Calculated properties

## a single Ru adatom at a B step (with a triangular microfacet), with Si in every third site of its edge, of Ru(0001)
r2SCAN+rVV10 results
remark: functionals disagree on its spin; the slab's magnetism may be an artefact; the added element's arrangement is assumed
E_step − E_terrace (adatom at the lower step edge): -0.529 eV

## N–Mg pair (neutral atoms, isolated), state: lowest found, energy reference: free atoms
scalar-relativistic MP2 results
remark: not checked against measurements
interaction potential at an internuclear distance of 0.7 Å: 81.97 eV
interaction potential at an internuclear distance of 0.8 Å: 52.71 eV
interaction potential at an internuclear distance of 0.9 Å: 35.50 eV
interaction potential at an internuclear distance of 1 Å: 24.36 eV
interaction potential at an internuclear distance of 1.1 Å: 16.65 eV
interaction potential at an internuclear distance of 1.2 Å: 11.25 eV

## bixbyite diindium trioxide, F(O)-V(In) associate, S = 1/2 center of charge -1 and roughly C1 symmetry, on the In site coordinated by 6 O at 2.19 Å on average
hybrid DFT (HSE06) results
remark: this charge is never the stable one
combined contribution of all fluorine atoms to the net spin magnetisation: 0.00 electrons
combined contribution of all indium atoms to the net spin magnetisation: -0.02 electrons
combined contribution of all oxygen atoms to the net spin magnetisation: 1.02 electrons

## the reaction cyclo[CH(SiCl)CHCHCHCH]* → cyclo[CH(Si)CHCHCHCH]* + Cl* on Si-terminated PtSi(011) (axes b < a < c)
rev-vdW-DF2 results
remark: this method missed its lab check; only an estimate, as no saddle converged
forward barrier Ea,fwd, referenced to the adsorbed reactant: 0.46 eV